ordered Si$_{0.5}$Ge$_{0.5}$ [P$\bar{6}$m2] by GFN1-xTB (tight binding) -> mean atomic volume 23.2 Å³/atom